Computed values

At the r2SCAN level, Fe3MnPtNi (P4mm) shows an electronic density of states near the Fermi level (within about 0.2 eV) of 0.475 states/eV per atom, a spin polarisation in the vicinity of the Fermi level of -14.78 % and a largest single-site spin moment (m_max) of 3.103 Bohr magnetons.

According to PBE, LiIrIn2 (Fm-3m) has an electronic density of states near the Fermi level (within about 0.2 eV) of 0.378 states/eV per atom, an average Fermi velocity of 8.785 10⁵ m/s, a polycrystalline shear modulus in the Voigt-Reuss-Hill approximation of 39.28 GPa, a modulus of elasticity (Hill average) of 104.7 GPa, a C11 of 126.5 GPa and a C12 of 92.60 GPa.

According to PBE, rutile NbO2 (P42/mnm) (at 2 GPa) has an electronic density of states near the Fermi level (within about 0.2 eV) of 0.531 states/eV per atom.

According to AM05, MoB4 (Immm) has an electronic density of states near the Fermi level (within about 0.2 eV) of 0.081 states/eV per atom.